First-principles data

Compound	System	Functional	Ir-O distance (reacting bond in the first reactant) [Å]	Ir-O Mayer bond order (reacting bond in the first reactant)	Hirshfeld charge on the Ir in the first reactant [e]	H-I distance (reacting bond in the second reactant) [Å]	H-I Mayer bond order (reacting bond in the second reactant)
gas-phase ligand exchange (hfac)Ir(CO)2 + HI → IrI(CO)2 + hfacH	Hhfac: hexafluoroacetylacetone (enol), hfac: hexafluoroacetylacetonate	ωB97X-D3(BJ)	2.05	0.88	0.10	1.61	0.99